First-principles data

Task: estimate the PBEsol ΔSCF on r2SCAN+rVV10 geometries result for a surface Ru atom (bonded to 9 Ru, and to N of the adsorbate; 0.1 Å above the adsorbate-free surface's top heavy atom; one of 2 alike) beside intact adsorbed Hf(NMe2)4 on clean Ru(0001) (adsorbate coverage of 0.99 per nm²) (remark: its lab check passed, but had no case like this).
Answer: core-level Ru 3d5/2 binding energy (from the Fermi level, calibrated to one measured line) 279.81 eV and core-level Ru 3d5/2 binding-energy shift (relative to the substrate's own line) -0.18 eV